Within WC, Ga₃Al₃N₅Sb in Cm (remark: doubtful) is found to have an electronic DOS in a window of about ±0.4 eV centered on the Fermi energy of 0.119 states/eV per atom.